LMBJ run on SrPtO3 (P63mc) finished: hole effective mass (harmonic mean over directions) = 2.610 m_0
DFT-r2SCAN run on RbVOBr3Cl (P1) (remark: doubtful) finished: hole effective mass (harmonic mean over directions) = 2.453 m_0
TASK run on SrMgZn₂F₈ (Cmmm) (remark: doubtful) finished: hole effective mass (harmonic mean over directions) = 4.874 m_0
DFT-PBEsol run on Cd₃PbS₃Te (P3m1) finished: hole effective mass (harmonic mean over directions) = 0.322 m_0
DFT-r2SCAN run on Cd3Zn4Te7 (R3m) finished: hole effective mass (harmonic mean over directions) = 0.274 m_0
DFT-PBEsol run on MgHg₂Be₂ZnS₆ (Cm) finished: hole effective mass (harmonic mean over directions) = 0.525 m_0, G_H = 28.57 GPa, modulus of elasticity (Hill average) = 75.66 GPa, highest Γ-point phonon frequency of the simulation cell = 574.1 cm⁻¹, mixing energy relative to MgHg₂Zn₃S₆ and MgHg₂Be₃S₆ in the Cm structure = 2.135 meV atom⁻¹, polycrystalline Poisson's ratio ν (Hill average) = 0.324
DFT-r2SCAN run on LaInF₄ (C2/c) (remark: doubtful) finished: hole effective mass (harmonic mean over directions) = 1.363 m_0
DFT-PBEsol run on Li₆NO₅I (F4̄3m) finished: hole effective mass (harmonic mean over directions) = 2.660 m_0, G_H = 35.87 GPa, modulus of elasticity (Hill average) = 89.50 GPa, elastic stiffness constant C11 = 110.6 GPa, elastic stiffness constant C12 = 33.39 GPa
GLLB-SC run on ordered Mg₀.₅Zn₀.₅Se (R3m) finished: hole effective mass (harmonic mean over directions) = 0.389 m_0
DFT-r2SCAN run on Sn2PbSSeTe (I4mm) (remark: doubtful: the gap is so narrow that the bands may be inverted) finished: hole effective mass (harmonic mean over directions) = 0.141 m_0
r2SCAN+D3(BJ) run on C₄BiSbO₆ (Cm) finished: hole effective mass (harmonic mean over directions) = 0.695 m_0, highest Γ-point phonon frequency of the simulation cell = 1816 cm⁻¹, mixing energy relative to C₂BiO₃ and C₂SbO₃ in the C2/m structure = 1.472 meV atom⁻¹
DFT (LDA) run on scandium phosphate (P2₁/c) finished: hole effective mass (harmonic mean over directions) = 1.133 m_0
DFT-PBEsol run on Ac₄N₂SeO₂ (C2/m) finished: hole effective mass (harmonic mean over directions) = 0.711 m_0, highest Γ-point phonon frequency of the simulation cell = 496.1 cm⁻¹
DFT-PBEsol run on Ba₂AlO₃Cl (P4/nmm) finished: hole effective mass (harmonic mean over directions) = 1.574 m_0, G_H = 38.58 GPa, modulus of elasticity (Hill average) = 96.61 GPa, elastic stiffness constant C11 = 130.1 GPa, elastic stiffness constant C12 = 87.14 GPa
DFT-PBEsol run on Cu₂CdSiS₂TeSe (P1) finished: hole effective mass (harmonic mean over directions) = 0.267 m_0, G_H = 26.68 GPa, modulus of elasticity (Hill average) = 71.25 GPa, highest Γ-point phonon frequency of the simulation cell = 468.2 cm⁻¹, mixing energy relative to Cu₂CdSiS₂Se₂ and Cu₂CdSiS₂Te₂ in the C2 structure = 6.328 meV atom⁻¹, polycrystalline Poisson's ratio ν (Hill average) = 0.335
MGGAC run on MgY₂SiO₆ (R3̄) (remark: doubtful) finished: hole effective mass (harmonic mean over directions) = 1.988 m_0